DFT results

With r2SCAN+rVV10, we obtain for the (201) surface of La5RuPb2 (Pbam) a vacuum work function of 3.18 eV.